{"formula": "Hg6ZnSeTe6", "sg": "R3m", "case": "-1% uniaxial strain along [0001]", "xc": "GGA-PBEsol", "V/N [A^3/atom]": 32.7}